Computed values

compound, symmetry, functional, K-projected mean phonon frequency [cm-1], H-projected mean phonon frequency [cm-1], C-projected mean phonon frequency [cm-1], O-projected mean phonon frequency [cm-1], S-projected mean phonon frequency [cm-1]
C7H7KO6S, P-1, r²SCAN+rVV10, 125, 1674, 877, 470, 650